Computed values

Formula	Symmetry	Method	Remark	Maximum zone-center phonon frequency (no LO-TO splitting) [cm-1]
cubic AlAg2NaF6	Fm-3m, No. 225	PET-MAD-S 1.6 (machine-learned potential)	without LO-TO splitting	620